Simulation summary

Q: What does DFT-LDA give for Pt on the Co site in MgZrIrCo [F-43m, #216] (1-in-8 replacement)?
A: The density of states within about 0.4 eV of the Fermi level is 0.515 states/eV per atom and the largest spin moment on one atom is 0.027 μB.

Q: What does HSE give for P substituting for Si (site 2 of 2) in Ge9Si2C [P3m1] (1 in 6)?
A: The density of states within about 0.4 eV of the Fermi level is 0.111 states/eV per atom.

Task: estimate the MS2 result for BaSrMg2Si2 [P4mm].
Answer: density of states within about 0.4 eV of the Fermi level 0.109 states/eV per atom

Task: estimate the r²SCAN+SOC result for a neutral Cu monovacancy (4-fold site) in Sr2AgCu3Sb4 [P-4m2, #115] (supercell size: 30 atoms).
Answer: density of states within about 0.4 eV of the Fermi level 0.342 states/eV per atom

Q: What does HISS give for a neutral Pd-on-Sb antisite (5-fold site) in La2Pd4Sb3As [P-4m2] (30-atom cell)?
A: The density of states within about 0.4 eV of the Fermi level is 0.342 states/eV per atom.

Q: What does r²SCAN give for Ta3W3Si2Ge [P-62m, #189]?
A: The density of states within about 0.4 eV of the Fermi level is 0.347 states/eV per atom and the energy of mixing from TaWSi and TaWGe in the P-62m structure is 51.29 meV/atom.

Q: What does HSE12s give for As on the Al site (12-fold site) in Fe5Al8 [I-43m, #217] (1-in-16 replacement)?
A: The density of states within about 0.4 eV of the Fermi level is 0.259 states/eV per atom, the spin polarisation near the Fermi level is -8.30 %, the net spin moment of the cell is 24.23 μB and the largest spin moment on one atom is 2.980 μB.

Task: estimate the TM result for NbMoO4 [I-4m2, #119].
Answer: density of states within about 0.4 eV of the Fermi level 0.278 states/eV per atom

Task: estimate the r²SCAN+D3(BJ) result for a neutral Te monovacancy (site 3 of 4) in InBi4Te7 [P-3m1, #164] (supercell size: 36 atoms).
Answer: density of states within about 0.4 eV of the Fermi level 0.277 states/eV per atom

Q: What does r²SCAN+rVV10 give for a neutral Ni-on-As antisite in Ca6NiAs2 [P-62m] (27-atom cell)?
A: The density of states within about 0.4 eV of the Fermi level is 0.481 states/eV per atom.

Q: What does GGA-PBEsol give for Al substituting for Ga (site 1 of 3) in Zr3Ga5 [Cmcm] (1 in 20)?
A: The density of states within about 0.4 eV of the Fermi level is 0.371 states/eV per atom.

Q: What does r²SCAN give for Pt4Cu3Al3 [P3m1, #156]?
A: The density of states within about 0.4 eV of the Fermi level is 0.330 states/eV per atom.

Q: What does r²SCAN+rVV10 give for a neutral B vacancy in BaAg2BSe4 [I-42m] (32-atom cell)?
A: The density of states within about 0.4 eV of the Fermi level is 0.396 states/eV per atom.

Q: What does r²SCAN give for SrMgAl3Si [P3m1, #156]?
A: The density of states within about 0.4 eV of the Fermi level is 0.330 states/eV per atom.

Q: What does GGA-PBEsol give for a neutral Sn monovacancy (7-fold site) in Ni3Sn7 [Im-3m, #229] (supercell size: 40 atoms) (remark: doubtful)?
A: The density of states within about 0.4 eV of the Fermi level is 0.553 states/eV per atom.

Q: What does DFT-LDA give for Ni3CuAl2 [P4/mmm, #123]?
A: The density of states within about 0.4 eV of the Fermi level is 0.452 states/eV per atom.

Task: estimate the HSE12s result for Pb on the Mo site in Ti3Mo3Al2 [R32, #155] (1-in-12 replacement).
Answer: density of states within about 0.4 eV of the Fermi level 0.690 states/eV per atom

Task: estimate the MS-PBEl result for Hf3TaAl2C2 [P3m1].
Answer: density of states within about 0.4 eV of the Fermi level 0.316 states/eV per atom

Q: What does HSE12s give for Ti3In [Pm-3m, #221]?
A: The density of states within about 0.4 eV of the Fermi level is 0.908 states/eV per atom.

Q: What does r²SCAN+SOC give for Cl on the Te site in Zr6CuTe2 [P31m, #157] (1-in-12 replacement)?
A: The density of states within about 0.4 eV of the Fermi level is 0.617 states/eV per atom.

Task: estimate the MS-B86bl result for Ti substituting for Sc (site 2 of 3) in Sc3HfC2Sb2 [P3m1] (1 in 12).
Answer: density of states within about 0.4 eV of the Fermi level 0.443 states/eV per atom

Q: What does GGA-PBEsol give for Mn2FeNiGe2 [Amm2, #38]?
A: The density of states within about 0.4 eV of the Fermi level is 0.786 states/eV per atom, the spin polarisation near the Fermi level is -11.31 %, the largest spin moment on one atom is 2.336 μB and the energy of mixing from MnFeGe and MnNiGe in the P63/mmc structure is -1.119 meV/atom.

Task: estimate the HISS result for Ba2GaAl4Si3 [P-4m2, #115].
Answer: density of states within about 0.4 eV of the Fermi level 0.283 states/eV per atom

Q: What does GGA-PBEsol give for TaW2 [I4/mmm, #139]?
A: The density of states within about 0.4 eV of the Fermi level is 0.416 states/eV per atom.